First-principles data

* clean monoclinic ZrO2(-111) surface, surface Zr atom (bonded to 6 O, and to C of the adsorbate; 0.9 Å below the adsorbate-free surface's top heavy atom) beside intact adsorbed ZnEt2, at a coverage of 0.75/nm²: PBEsol ΔSCF on r²SCAN+rVV10 geometries (remark: its lab check passed, but had no case like this; its calibration, in a metal, may not carry over; less sure for a transition metal in a compound) binding energy Eb of the zirconium 3d5/2 level with respect to the vacuum level of the surface without adsorbates (calibrated to one measured line) 186.38 eV